First-principles data

* monoclinic Zr₆P₂N in C2/m: DFT (r2SCAN) shortest Zr–N distance 2.23 Å, shortest Zr–P distance 2.68 Å
* orthorhombic PdAsSe in Pca2₁: DFT (r2SCAN) shortest As–Se distance 2.43 Å, shortest Pd–As distance 2.51 Å
* Nb5Al in Cmmm: DFT (r2SCAN) shortest Nb–Nb distance 2.78 Å, shortest Nb–Al distance 2.83 Å
* Tl2ZnGeSe4 in I-42m: r2SCAN+rVV10 shortest Ge–Se distance 2.38 Å, shortest Zn–Se distance 2.49 Å, shortest Tl–Tl distance 3.22 Å
* cubic AgIn₅Te₈ in F-43m: r2SCAN+rVV10 shortest Ag–Te distance 2.75 Å, shortest In–Te distance 2.84 Å
* NaAg4F7 in P1: DFT (r2SCAN) shortest Ag–F distance 2.10 Å, shortest Na–F distance 2.21 Å
* rhombohedral NaPbI₃ in R3c: r2SCAN+rVV10 shortest Na–I distance 3.13 Å, shortest Pb–I distance 3.21 Å
* monoclinic La₂NiCu₂ in C2/m: DFT (r2SCAN) shortest Ni–Cu distance 2.45 Å, shortest La–Ni distance 2.91 Å